Relaxed structures from a DFT study of Ge substituting for Al at the (101)[010] symmetric tilt grain boundary in θ-CuAl2

They can include metastable forms and reference structures, such as a clean host or a free molecule. Learned potentials proposed many of the starting structures, and made any amorphous part.

A slab (Al111Cu56Ge), relaxed in r2SCAN with the first 28 atoms held:
168
Lattice="9.0021 -3.8423 0 6.0014 7.6847 0 0 0 38.04" pbc="T T F"
Cu 5.957 0.001 16.125
Cu 11.958 0.001 16.125
Cu 8.958 3.843 16.125
Cu 14.96 3.843 16.125
Al 8.061 -1.443 16.526
Al 5.061 2.399 16.526
Al 11.062 2.399 16.526
Al 8.061 6.241 16.526
Cu 6.03 -1.553 18.077
Al 4.078 0.04 18.078
Al 10.079 0.041 18.078
Al 1.004 0.894 18.084
Al 7.005 0.895 18.084
Cu 3.03 2.289 18.077
Cu 9.031 2.29 18.077
Al 7.079 3.883 18.078
Al 13.08 3.883 18.078
Al 4.005 4.737 18.084
Al 10.006 4.737 18.084
Cu 6.03 6.132 18.077
Al 8.042 -1.456 19.645
Al 5.041 2.386 19.645
Al 11.043 2.386 19.645
Al 8.042 6.228 19.645
Cu 5.951 -0.002 20.035
Cu 11.953 -0.001 20.035
Cu 8.952 3.841 20.035
Cu 14.954 3.84 20.035
Al 7.316 -2.094 6.498
Al 4.314 1.747 6.497
Al 10.317 1.749 6.497
Al 7.316 5.592 6.497
Cu 5.97 -0.022 6.762
Cu 11.972 -0.022 6.761
Cu 8.971 3.82 6.761
Cu 14.972 3.82 6.76
Al 3.992 -1.564 7.144
Al 9.994 -1.565 7.143
Al 6.993 2.277 7.144
Al 12.995 2.278 7.144
Al 2.009 -0.075 8.304
Al 8.012 -0.076 8.304
Al 5.011 3.767 8.304
Al 11.013 3.766 8.304
Cu 5.998 -1.617 8.653
Cu 2.997 2.226 8.653
Cu 8.999 2.226 8.653
Cu 5.997 6.068 8.653
Al 8.016 -3.142 9.006
Al 5.015 0.701 9.006
Al 11.017 0.701 9.005
Al 8.015 4.544 9.005
Al 3.955 -1.641 10.179
Al 9.957 -1.641 10.178
Al 6.957 2.202 10.179
Al 12.958 2.201 10.179
Cu 2.98 0.694 10.528
Cu 8.982 0.693 10.528
Cu 5.981 4.536 10.528
Cu 11.982 4.536 10.529
Al 6.945 -0.8 10.855
Al 3.945 3.042 10.854
Al 9.946 3.042 10.855
Al 6.945 6.884 10.855
Al 8.028 -3.154 12.045
Al 5.026 0.688 12.045
Al 11.028 0.688 12.045
Al 8.027 4.531 12.045
Cu 2.983 -0.81 12.395
Cu 8.985 -0.81 12.396
Cu 5.984 3.032 12.396
Cu 11.985 3.032 12.396
Al 2.025 1.539 12.72
Al 8.026 1.539 12.72
Al 5.026 5.382 12.72
Al 11.027 5.382 12.72
Al 6.941 -0.813 13.909
Al 3.939 3.03 13.909
Al 9.941 3.029 13.909
Al 6.94 6.872 13.908
Cu 8.983 -2.308 14.27
Cu 5.982 1.534 14.27
Cu 11.984 1.534 14.27
Cu 8.983 5.376 14.27
Al 3.949 0.021 14.59
Al 9.951 0.021 14.591
Al 6.95 3.864 14.591
Al 12.952 3.864 14.591
Al 2.083 1.532 15.72
Al 8.085 1.532 15.72
Al 5.083 5.374 15.72
Al 11.085 5.375 15.719
Al 2.08 1.532 20.449
Al 5.08 5.375 20.449
Al 8.079 1.534 20.451
Al 11.079 5.376 20.452
Al 3.943 0.029 21.581
Al 9.947 0.026 21.572
Al 6.946 3.872 21.578
Al 12.948 3.869 21.574
Cu 8.984 -2.31 21.89
Cu 5.98 1.533 21.897
Cu 11.982 1.533 21.891
Cu 8.981 5.378 21.895
Al 6.942 -0.813 22.248
Al 3.94 3.03 22.247
Al 9.941 3.032 22.25
Al 6.944 6.874 22.251
Al 2.032 1.534 23.44
Al 8.033 1.533 23.435
Al 5.032 5.373 23.436
Al 11.034 5.375 23.432
Cu 2.986 -0.812 23.784
Cu 8.986 -0.814 23.769
Cu 5.981 3.029 23.779
Cu 11.987 3.023 23.773
Al 8.033 -3.157 24.115
Al 5.029 0.69 24.129
Al 11.037 0.679 24.116
Al 8.031 4.529 24.119
Al 6.953 -0.811 25.308
Al 3.943 3.035 25.325
Al 9.95 3.032 25.305
Al 6.946 6.876 25.309
Cu 8.992 0.687 25.634
Cu 5.989 4.532 25.643
Cu 11.989 4.531 25.629
Cu 2.984 0.695 25.654
Al 3.955 -1.655 25.992
Al 9.952 -1.654 25.985
Al 6.955 2.189 25.986
Al 12.948 2.186 25.994
Al 8.045 -3.146 27.162
Al 5.041 0.698 27.166
Al 11.04 0.682 27.177
Al 8.043 4.538 27.167
Cu 6.013 -1.657 27.5
Cu 2.999 2.191 27.535
Cu 9.006 2.182 27.499
Cu 6.003 6.037 27.506
Al 8.064 -0.18 27.848
Al 11.047 3.689 27.836
Al 2.035 -0.152 27.857
Al 5.029 3.696 27.851
Al 3.983 -1.654 29.026
Al 6.976 2.195 29.024
Al 12.987 2.207 29.047
Al 10.002 -1.629 29.09
Cu 5.995 -0.117 29.357
Cu 2.992 3.722 29.415
Cu 9.007 3.711 29.371
Cu 6.003 7.568 29.387
Al 7.006 -2.408 29.718
Al 3.988 1.413 29.748
Al 9.999 1.442 29.691
Al 7.01 5.26 29.715
Al 2.029 -0.124 30.848
Al 5.054 3.773 30.816
Al 7.945 -0.04 30.89
Al 11.023 3.794 30.865
Cu 9.052 -2.359 31.281
Cu 6.017 1.476 31.273
Cu 12.039 1.494 31.28
Cu 9.044 5.295 31.271
Al 4.695 -0.609 31.534
Al 7.683 3.249 31.535
Ge 10.453 -0.369 31.586
Al 13.678 3.29 31.552

A slab (Al111Cu56Ge), relaxed in r2SCAN with the first 28 atoms held:
168
Lattice="9.0021 -3.8423 0 6.0014 7.6847 0 0 0 38.04" pbc="T T F"
Cu 5.957 0.001 16.125
Cu 11.958 0.001 16.125
Cu 8.958 3.843 16.125
Cu 14.96 3.843 16.125
Al 8.061 -1.443 16.526
Al 5.061 2.399 16.526
Al 11.062 2.399 16.526
Al 8.061 6.241 16.526
Cu 6.03 -1.553 18.077
Al 4.078 0.04 18.078
Al 10.079 0.041 18.078
Al 1.004 0.894 18.084
Al 7.005 0.895 18.084
Cu 3.03 2.289 18.077
Cu 9.031 2.29 18.077
Al 7.079 3.883 18.078
Al 13.08 3.883 18.078
Al 4.005 4.737 18.084
Al 10.006 4.737 18.084
Cu 6.03 6.132 18.077
Al 8.042 -1.456 19.645
Al 5.041 2.386 19.645
Al 11.043 2.386 19.645
Al 8.042 6.228 19.645
Cu 5.951 -0.002 20.035
Cu 11.953 -0.001 20.035
Cu 8.952 3.841 20.035
Cu 14.954 3.84 20.035
Al 6.897 -2.463 6.517
Al 4.386 1.752 6.498
Al 10.382 1.841 6.472
Al 7.329 5.614 6.495
Cu 11.946 -0.03 6.742
Cu 14.951 3.843 6.744
Cu 6.004 -0.08 6.773
Cu 8.964 3.835 6.766
Al 3.995 -1.555 7.136
Al 13.012 2.291 7.115
Ge 9.939 -1.606 7.164
Al 7.013 2.227 7.162
Al 8.063 -0.163 8.271
Al 2.012 -0.056 8.289
Al 5.022 3.764 8.286
Al 11.016 3.77 8.349
Cu 3.006 2.241 8.636
Cu 9.021 2.201 8.625
Cu 6.002 6.071 8.636
Cu 6 -1.61 8.701
Al 8.005 -3.153 9.032
Al 5.011 0.693 9.006
Al 11.053 0.736 9.001
Al 8.019 4.536 8.996
Al 3.949 -1.649 10.19
Al 9.963 -1.631 10.158
Al 6.972 2.198 10.17
Al 12.973 2.207 10.198
Cu 2.977 0.701 10.52
Cu 9 0.69 10.509
Cu 5.986 4.533 10.517
Cu 11.98 4.532 10.563
Al 3.939 3.054 10.843
Al 6.945 6.89 10.843
Al 6.969 -0.799 10.86
Al 9.948 3.035 10.868
Al 5.027 0.689 12.035
Al 8.027 4.532 12.036
Al 8.031 -3.158 12.059
Al 11.04 0.692 12.05
Cu 2.982 -0.808 12.392
Cu 8.998 -0.808 12.39
Cu 5.987 3.03 12.386
Cu 11.988 3.032 12.418
Al 2.034 1.541 12.72
Al 8.032 1.537 12.706
Al 5.028 5.375 12.719
Al 11.024 5.384 12.736
Al 6.947 -0.812 13.905
Al 3.949 3.031 13.913
Al 9.939 3.026 13.915
Al 6.938 6.873 13.905
Cu 8.987 -2.305 14.269
Cu 5.987 1.531 14.262
Cu 11.988 1.532 14.278
Cu 8.977 5.377 14.268
Al 3.951 0.023 14.586
Al 9.953 0.024 14.592
Al 6.95 3.862 14.588
Al 12.954 3.867 14.601
Al 2.085 1.534 15.72
Al 8.084 1.531 15.721
Al 5.087 5.372 15.722
Al 11.082 5.377 15.719
Al 2.078 1.534 20.449
Al 8.081 1.534 20.45
Al 5.079 5.376 20.449
Al 11.081 5.376 20.45
Al 3.946 0.03 21.575
Al 9.948 0.029 21.576
Al 6.947 3.872 21.576
Al 12.949 3.871 21.575
Cu 8.984 -2.308 21.894
Cu 5.983 1.534 21.893
Cu 11.985 1.534 21.893
Cu 8.984 5.376 21.894
Al 6.945 -0.81 22.248
Al 3.944 3.033 22.25
Al 9.946 3.032 22.249
Al 6.945 6.873 22.249
Al 2.037 1.534 23.433
Al 8.038 1.533 23.432
Al 5.038 5.376 23.433
Al 11.039 5.376 23.433
Cu 2.99 -0.813 23.774
Cu 8.991 -0.813 23.775
Cu 5.991 3.029 23.775
Cu 11.992 3.029 23.775
Al 8.039 -3.156 24.121
Al 5.038 0.686 24.121
Al 11.04 0.686 24.12
Al 8.038 4.529 24.121
Al 6.954 -0.807 25.311
Al 3.953 3.036 25.31
Al 9.954 3.036 25.31
Al 6.954 6.878 25.311
Cu 2.992 0.692 25.638
Cu 8.994 0.691 25.638
Cu 5.993 4.534 25.639
Cu 11.994 4.534 25.638
Al 3.957 -1.651 25.986
Al 9.958 -1.651 25.986
Al 6.957 2.191 25.986
Al 12.96 2.191 25.986
Al 8.046 -3.146 27.166
Al 5.045 0.697 27.166
Al 11.047 0.697 27.166
Al 8.046 4.539 27.166
Cu 6.008 -1.654 27.506
Cu 3.007 2.189 27.506
Cu 9.009 2.189 27.505
Cu 6.008 6.031 27.507
Al 2.04 -0.153 27.849
Al 8.041 -0.153 27.849
Al 5.04 3.689 27.849
Al 11.042 3.689 27.849
Al 3.981 -1.652 29.033
Al 9.982 -1.652 29.032
Al 6.982 2.19 29.032
Al 12.983 2.19 29.033
Cu 5.997 -0.123 29.371
Cu 2.996 3.719 29.371
Cu 8.998 3.719 29.371
Cu 5.997 7.561 29.372
Al 6.98 -2.428 29.732
Al 3.979 1.415 29.731
Al 9.981 1.414 29.731
Al 6.981 5.257 29.731
Al 2 -0.078 30.885
Al 8.003 -0.079 30.883
Al 5.002 3.764 30.884
Al 11.003 3.763 30.884
Cu 9.025 -2.377 31.267
Cu 6.024 1.466 31.266
Cu 12.026 1.465 31.267
Cu 9.025 5.308 31.267
Al 4.679 -0.6 31.532
Al 10.683 -0.603 31.532
Al 7.682 3.241 31.532
Al 13.683 3.241 31.532

A slab (Al111Cu56Ge), relaxed in r2SCAN with the first 28 atoms held:
168
Lattice="9.0021 -3.8423 0 6.0014 7.6847 0 0 0 38.04" pbc="T T F"
Cu 5.957 0.001 16.125
Cu 11.958 0.001 16.125
Cu 8.958 3.843 16.125
Cu 14.96 3.843 16.125
Al 8.061 -1.443 16.526
Al 5.061 2.399 16.526
Al 11.062 2.399 16.526
Al 8.061 6.241 16.526
Cu 6.03 -1.553 18.077
Al 4.078 0.04 18.078
Al 10.079 0.041 18.078
Al 1.004 0.894 18.084
Al 7.005 0.895 18.084
Cu 3.03 2.289 18.077
Cu 9.031 2.29 18.077
Al 7.079 3.883 18.078
Al 13.08 3.883 18.078
Al 4.005 4.737 18.084
Al 10.006 4.737 18.084
Cu 6.03 6.132 18.077
Al 8.042 -1.456 19.645
Al 5.041 2.386 19.645
Al 11.043 2.386 19.645
Al 8.042 6.228 19.645
Cu 5.951 -0.002 20.035
Cu 11.953 -0.001 20.035
Cu 8.952 3.841 20.035
Cu 14.954 3.84 20.035
Al 7.081 -2.316 6.501
Al 4.332 1.769 6.5
Al 10.367 1.801 6.482
Al 7.33 5.624 6.501
Cu 5.948 -0.043 6.757
Cu 11.955 -0.016 6.77
Cu 8.963 3.826 6.764
Cu 14.972 3.852 6.773
Al 3.992 -1.561 7.143
Al 13.02 2.285 7.126
Al 9.932 -1.544 7.176
Al 6.993 2.264 7.152
Ge 8.024 -0.107 8.2
Al 2.007 -0.06 8.31
Al 5.006 3.764 8.315
Al 11.026 3.781 8.317
Cu 9.008 2.225 8.64
Cu 6.007 6.062 8.648
Cu 6.001 -1.596 8.68
Cu 2.972 2.243 8.65
Al 8.023 -3.163 9.032
Al 4.983 0.719 9.012
Al 11.067 0.737 9.024
Al 8.019 4.548 9.007
Al 9.971 -1.654 10.198
Al 3.954 -1.638 10.183
Al 6.944 2.226 10.187
Al 12.978 2.216 10.204
Cu 2.977 0.698 10.536
Cu 8.981 0.693 10.495
Cu 5.979 4.546 10.535
Cu 11.982 4.544 10.541
Al 6.949 -0.784 10.848
Al 3.942 3.049 10.863
Al 9.944 3.045 10.852
Al 6.943 6.887 10.865
Al 8.028 -3.151 12.048
Al 5.026 0.696 12.043
Al 11.025 0.695 12.043
Al 8.027 4.531 12.044
Cu 2.989 -0.81 12.398
Cu 8.981 -0.803 12.38
Cu 5.981 3.039 12.403
Cu 11.98 3.037 12.404
Al 2.025 1.539 12.727
Al 8.021 1.538 12.706
Al 5.025 5.386 12.73
Al 11.03 5.386 12.73
Al 6.945 -0.809 13.91
Al 3.94 3.032 13.913
Al 9.936 3.026 13.905
Al 6.941 6.874 13.91
Cu 8.983 -2.304 14.266
Cu 5.984 1.533 14.27
Cu 11.983 1.537 14.275
Cu 8.983 5.375 14.27
Al 3.947 0.023 14.596
Al 9.951 0.023 14.581
Al 6.95 3.865 14.595
Al 12.953 3.865 14.596
Al 2.08 1.535 15.721
Al 8.087 1.53 15.72
Al 5.083 5.376 15.722
Al 11.084 5.376 15.72
Al 8.081 1.533 20.45
Al 5.08 5.375 20.45
Al 11.081 5.375 20.45
Al 2.078 1.534 20.45
Al 3.945 0.028 21.575
Al 9.948 0.028 21.576
Al 6.947 3.871 21.575
Al 12.948 3.871 21.575
Cu 8.983 -2.309 21.894
Cu 5.983 1.533 21.893
Cu 11.984 1.534 21.893
Cu 8.984 5.376 21.894
Al 6.944 -0.812 22.249
Al 3.943 3.031 22.25
Al 9.945 3.031 22.25
Al 6.944 6.873 22.249
Al 2.036 1.532 23.433
Al 8.038 1.532 23.433
Al 5.038 5.375 23.433
Al 11.038 5.375 23.433
Cu 2.989 -0.814 23.775
Cu 8.991 -0.814 23.776
Cu 5.99 3.028 23.775
Cu 11.992 3.028 23.775
Al 8.039 -3.158 24.121
Al 5.038 0.685 24.121
Al 11.039 0.685 24.121
Al 8.038 4.528 24.121
Al 6.953 -0.809 25.311
Al 3.953 3.034 25.311
Al 9.954 3.034 25.311
Al 6.953 6.876 25.312
Cu 2.992 0.69 25.639
Cu 8.993 0.69 25.639
Cu 5.992 4.532 25.639
Cu 11.994 4.532 25.639
Al 3.956 -1.653 25.986
Al 9.958 -1.653 25.987
Al 6.957 2.189 25.986
Al 12.959 2.189 25.986
Al 8.046 -3.147 27.167
Al 5.045 0.696 27.167
Al 11.046 0.695 27.167
Al 8.045 4.537 27.166
Cu 6.007 -1.656 27.507
Cu 3.007 2.187 27.507
Cu 9.008 2.187 27.507
Cu 6.008 6.029 27.507
Al 2.039 -0.155 27.85
Al 8.04 -0.155 27.85
Al 5.04 3.687 27.849
Al 11.041 3.687 27.85
Al 3.98 -1.654 29.034
Al 9.981 -1.654 29.033
Al 6.981 2.188 29.034
Al 12.982 2.188 29.034
Cu 5.995 -0.125 29.373
Cu 2.995 3.717 29.372
Cu 8.997 3.717 29.372
Cu 5.996 7.559 29.373
Al 6.979 -2.43 29.733
Al 3.978 1.413 29.732
Al 9.98 1.412 29.732
Al 6.979 5.255 29.732
Al 1.999 -0.08 30.886
Al 8.001 -0.081 30.884
Al 5 3.762 30.886
Al 11.001 3.761 30.886
Cu 9.023 -2.379 31.268
Cu 6.023 1.464 31.268
Cu 12.024 1.463 31.268
Cu 9.024 5.306 31.268
Al 4.678 -0.602 31.533
Al 10.681 -0.604 31.533
Al 7.68 3.239 31.533
Al 13.681 3.238 31.533

A slab (Al111Cu56Ge), relaxed in r2SCAN with the first 28 atoms held:
168
Lattice="9.0021 -3.8423 0 6.0014 7.6847 0 0 0 38.04" pbc="T T F"
Cu 5.957 0.001 16.125
Cu 11.958 0.001 16.125
Cu 8.958 3.843 16.125
Cu 14.96 3.843 16.125
Al 8.061 -1.443 16.526
Al 5.061 2.399 16.526
Al 11.062 2.399 16.526
Al 8.061 6.241 16.526
Cu 6.03 -1.553 18.077
Al 4.078 0.04 18.078
Al 10.079 0.041 18.078
Al 1.004 0.894 18.084
Al 7.005 0.895 18.084
Cu 3.03 2.289 18.077
Cu 9.031 2.29 18.077
Al 7.079 3.883 18.078
Al 13.08 3.883 18.078
Al 4.005 4.737 18.084
Al 10.006 4.737 18.084
Cu 6.03 6.132 18.077
Al 8.042 -1.456 19.645
Al 5.041 2.386 19.645
Al 11.043 2.386 19.645
Al 8.042 6.228 19.645
Cu 5.951 -0.002 20.035
Cu 11.953 -0.001 20.035
Cu 8.952 3.841 20.035
Cu 14.954 3.84 20.035
Al 7.315 -2.094 6.499
Al 4.314 1.749 6.498
Al 10.316 1.748 6.498
Al 7.315 5.59 6.499
Cu 5.969 -0.022 6.762
Cu 11.971 -0.022 6.763
Cu 8.97 3.82 6.762
Cu 14.972 3.82 6.763
Al 3.992 -1.565 7.145
Al 9.993 -1.565 7.145
Al 6.993 2.277 7.144
Al 12.994 2.277 7.146
Al 2.01 -0.076 8.305
Al 8.011 -0.076 8.305
Al 5.011 3.766 8.305
Al 11.012 3.767 8.305
Cu 5.997 -1.617 8.654
Cu 2.996 2.226 8.654
Cu 8.998 2.226 8.654
Cu 5.997 6.068 8.654
Al 8.015 -3.141 9.007
Al 5.014 0.701 9.007
Al 11.016 0.701 9.007
Al 8.015 4.543 9.007
Al 3.955 -1.641 10.18
Al 9.957 -1.641 10.18
Al 6.956 2.201 10.179
Al 12.957 2.201 10.18
Cu 2.979 0.693 10.529
Cu 8.981 0.693 10.529
Cu 5.98 4.536 10.529
Cu 11.981 4.536 10.529
Al 6.945 -0.8 10.856
Al 3.945 3.042 10.856
Al 9.946 3.042 10.856
Al 6.945 6.885 10.856
Al 8.027 -3.154 12.045
Al 5.026 0.688 12.045
Al 11.028 0.688 12.045
Al 8.027 4.531 12.046
Cu 2.983 -0.81 12.396
Cu 8.985 -0.81 12.397
Cu 5.984 3.032 12.397
Cu 11.985 3.032 12.397
Al 2.024 1.539 12.721
Al 8.026 1.539 12.72
Al 5.025 5.381 12.721
Al 11.026 5.382 12.721
Al 6.94 -0.813 13.909
Al 3.939 3.03 13.909
Al 9.94 3.029 13.909
Al 6.94 6.872 13.909
Cu 8.982 -2.308 14.271
Cu 5.982 1.534 14.271
Cu 11.984 1.534 14.271
Cu 8.982 5.376 14.27
Al 3.949 0.021 14.591
Al 9.951 0.021 14.591
Al 6.95 3.863 14.592
Al 12.951 3.864 14.592
Al 2.083 1.532 15.719
Al 8.085 1.532 15.72
Al 5.084 5.374 15.72
Al 11.085 5.375 15.72
Al 2.076 1.535 20.449
Al 11.08 5.377 20.45
Al 8.078 1.533 20.45
Al 5.077 5.377 20.45
Al 3.941 0.028 21.572
Al 9.945 0.03 21.578
Al 6.946 3.871 21.574
Al 12.948 3.871 21.577
Cu 8.98 -2.307 21.896
Cu 5.98 1.533 21.893
Cu 11.979 1.536 21.893
Cu 8.983 5.373 21.893
Al 3.939 3.033 22.245
Al 6.942 6.873 22.246
Al 6.94 -0.811 22.251
Al 9.937 3.027 22.254
Al 2.035 1.53 23.425
Al 8.025 1.532 23.441
Al 5.028 5.382 23.431
Al 11.037 5.378 23.435
Cu 2.989 -0.819 23.774
Cu 8.982 -0.809 23.779
Cu 5.979 3.036 23.768
Cu 11.978 3.034 23.776
Al 8.031 -3.155 24.124
Al 5.033 0.688 24.118
Al 11.036 0.686 24.123
Al 8.031 4.528 24.122
Al 6.95 -0.799 25.328
Al 3.947 3.031 25.309
Al 9.945 3.041 25.32
Al 6.947 6.876 25.303
Cu 2.99 0.686 25.634
Cu 8.99 0.693 25.647
Cu 5.982 4.538 25.634
Cu 11.986 4.541 25.647
Al 9.967 -1.677 25.952
Al 3.953 -1.65 25.994
Al 6.937 2.208 25.975
Al 12.964 2.2 25.973
Al 8.041 -3.173 27.148
Al 5.012 0.718 27.164
Al 11.073 0.722 27.156
Al 8.036 4.537 27.167
Cu 6.007 -1.645 27.519
Cu 2.969 2.202 27.506
Cu 9.002 2.187 27.513
Cu 6.004 6.022 27.509
Al 2.013 -0.132 27.849
Ge 8.074 -0.17 27.902
Al 5.023 3.688 27.851
Al 11.038 3.692 27.864
Al 3.965 -1.643 29.031
Al 9.93 -1.615 29.015
Al 6.967 2.192 29.024
Al 12.976 2.187 29.048
Cu 5.987 -0.117 29.376
Cu 2.967 3.728 29.375
Cu 8.984 3.726 29.372
Cu 5.969 7.58 29.365
Al 3.969 1.427 29.73
Al 6.965 5.266 29.732
Al 6.923 -2.453 29.767
Al 9.981 1.442 29.772
Al 1.985 -0.065 30.872
Al 4.983 3.776 30.888
Al 10.972 3.765 30.929
Al 7.96 -0.061 30.984
Cu 8.996 -2.363 31.25
Cu 6.005 1.479 31.272
Cu 12.014 1.466 31.293
Cu 9.003 5.323 31.265
Al 4.675 -0.598 31.536
Al 10.657 -0.601 31.531
Al 7.679 3.234 31.531
Al 13.674 3.235 31.546
